{"formula": "BaMnAs2O8(100) surface", "sg": "C2/m", "case": "8.1 Å thick layer", "xc": "PET-OMat-S (machine-learned potential)", "remark": "not the ground state", "γ_surf [J/m²]": 1.24}
{"formula": "Sr3Ca4Zn(110) surface", "sg": "P4/mmm", "case": "11.0 Å thick layer", "xc": "HSE", "remark": "doubtful: it includes the strain energy of another functional's geometry", "γ_surf [J/m²]": 0.40}
{"formula": "Ta4Ga2C(100) surface", "sg": "Pbam", "case": "3.6 Å thick layer", "xc": "MACE-MPA-0 (machine-learned potential)", "γ_surf [J/m²]": 2.00}
{"formula": "TiMo2Ga2", "sg": "P4/mbm", "case": "(100) surface, 16.7 Å film", "xc": "LDA", "remark": "doubtful: it includes the strain energy of another functional's geometry", "γ_surf [J/m²]": 2.95}